Calculated properties

DFT-LDA predicts that the (100) facet of NaAg4Br5 in C2/m (17.9 Å film) has a calculated smallest direct gap of 0.715 eV.
DFT (PBEsol) gives the (101) facet of RbFe2Bi2 in I4/mmm (7.0 Å film) a density of states within about 0.2 eV of the Fermi level of 0.822 states/eV per atom, a spin polarisation near the Fermi level of 3.81 % and a largest spin moment on one atom of 2.502 μB.